DFT results

According to vdW-DF2, half-Heusler NiYSb has an energy of formation of -0.8 eV per atom.